Computed values

With MACE-MPA-0 (machine-learned potential), we obtain for ordered Mg0.25Cd0.25Zn0.5O [Pm, no. 6] a heat of formation of -1.5 eV per atom.
Calculations on Na4SbTaAs4 [I222, no. 23] with LDA (remark: doubtful: it includes the strain energy of another functional's geometry) yield a heat of formation of -0.3 eV per atom.